Computed values

## Sc4InGeC2 [P-6m2]
MACE-MPA-0 (machine-learned potential) results
Voigt–Reuss–Hill shear modulus: 50.30 GPa
aggregate Young's modulus Y (VRH): 125.6 GPa
single-crystal elastic constant C11: 165.3 GPa
single-crystal elastic constant C12: 60.81 GPa
single-crystal elastic constant C13: 32.78 GPa
single-crystal elastic constant C33: 168.2 GPa

## YTaN2 [P63/mmc]
PET-MAD-S 1.6 (machine-learned potential) results
Voigt–Reuss–Hill shear modulus: 156.0 GPa
aggregate Young's modulus Y (VRH): 382.2 GPa
single-crystal elastic constant C11: 427.3 GPa
single-crystal elastic constant C12: 125.3 GPa
single-crystal elastic constant C13: 128.7 GPa
single-crystal elastic constant C33: 468.6 GPa

## LuScAg$_4$O$_8$ [I-4, #82]
SevenNet-0 (machine-learned potential) results
Voigt–Reuss–Hill shear modulus: 42.72 GPa
aggregate Young's modulus Y (VRH): 115.3 GPa
highest Gamma-point phonon wavenumber of the calculated cell: 560.5 cm^-1
alloy formation enthalpy from the I41/a parent compounds ScAg$_2$O$_4$ and LuAg$_2$O$_4$: 1.111 meV/atom
Poisson's ratio (Hill): 0.349
aggregate compressional wave velocity V$_P$: 4.892 km/s

## Cd$_3$HgS$_3$Se [Cm, #8]
Stillinger-Weber (force field) results
Voigt–Reuss–Hill shear modulus: 34.29 GPa
aggregate Young's modulus Y (VRH): 86.48 GPa
Poisson's ratio (Hill): 0.261
aggregate compressional wave velocity V$_P$: 4.282 km/s
polycrystalline transverse sound velocity: 2.436 km/s
Debye temperature (elastic): 273.5 K

## ZrIrAs [P-6m2]
PET-MAD-S 1.6 (machine-learned potential) results
Voigt–Reuss–Hill shear modulus: 64.67 GPa
aggregate Young's modulus Y (VRH): 173.8 GPa
single-crystal elastic constant C11: 305.1 GPa
single-crystal elastic constant C12: 222.4 GPa
single-crystal elastic constant C13: 101.1 GPa
single-crystal elastic constant C33: 256.8 GPa

## Cd$_2$Ge$_2$P$_3$As [C2, #5]
hybrid DFT (HSE06) results
Voigt–Reuss–Hill shear modulus: 38.16 GPa
aggregate Young's modulus Y (VRH): 97.16 GPa
Poisson's ratio (Hill): 0.273
aggregate compressional wave velocity V$_P$: 5.032 km/s
polycrystalline transverse sound velocity: 2.812 km/s
Debye temperature (elastic): 327.1 K

## scandium orthoniobate [C2/c, #15]
MACE-MPA-0 (machine-learned potential) results
Voigt–Reuss–Hill shear modulus: 48.15 GPa
aggregate Young's modulus Y (VRH): 129.8 GPa
Poisson's ratio (Hill): 0.348
aggregate compressional wave velocity V$_P$: 6.504 km/s
polycrystalline transverse sound velocity: 3.143 km/s
Debye temperature (elastic): 466.4 K

## UPO$_4$Cl [Cmcm, #63]
SevenNet-l3i5 (machine-learned potential) results
Voigt–Reuss–Hill shear modulus: 32.88 GPa
aggregate Young's modulus Y (VRH): 87.77 GPa
Poisson's ratio (Hill): 0.335
aggregate compressional wave velocity V$_P$: 4.880 km/s
polycrystalline transverse sound velocity: 2.433 km/s
Debye temperature (elastic): 324.4 K

## Co$_2$PtNi$_8$ [C2/m, #12]
SevenNet-l3i5 (machine-learned potential) results
Voigt–Reuss–Hill shear modulus: 87.83 GPa
aggregate Young's modulus Y (VRH): 233.5 GPa
Poisson's ratio (Hill): 0.329
aggregate compressional wave velocity V$_P$: 5.730 km/s
polycrystalline transverse sound velocity: 2.893 km/s
Debye temperature (elastic): 430.9 K

## rhombohedral BaTiO3 [R3m]
rigid-ion Morse (force field) results
remark: doubtful
Voigt–Reuss–Hill shear modulus: 88.02 GPa
aggregate Young's modulus Y (VRH): 223.7 GPa
single-crystal elastic constant C11: 227.3 GPa
single-crystal elastic constant C12: 130.5 GPa
single-crystal elastic constant C44: 131.2 GPa
Poisson's ratio (Hill): 0.271
measured: BaTiO3 (P4mm): Young's modulus = 110 GPa (ceramic, poled); BaTiO3 (tetragonal, P4mm): shear modulus = 67 GPa (polycrystal, 293 K), Poisson's ratio = 0.332 (polycrystal, 293 K)

## SnPbSi$_4$CGe$_5$ [R3, #146]
PET-OMat-S (machine-learned potential) results
Voigt–Reuss–Hill shear modulus: 35.32 GPa
aggregate Young's modulus Y (VRH): 89.64 GPa
single-crystal elastic constant C11: 107.9 GPa
single-crystal elastic constant C12: 38.71 GPa
single-crystal elastic constant C13: 39.38 GPa
single-crystal elastic constant C33: 133.8 GPa

## Ru$_4$Ir$_5$ [I4/mmm, #139]
PET-OMAD-S (machine-learned potential) results
Voigt–Reuss–Hill shear modulus: 249.0 GPa
aggregate Young's modulus Y (VRH): 603.6 GPa
single-crystal elastic constant C11: 698.4 GPa
single-crystal elastic constant C12: 140.1 GPa
single-crystal elastic constant C13: 211.3 GPa
single-crystal elastic constant C33: 623.5 GPa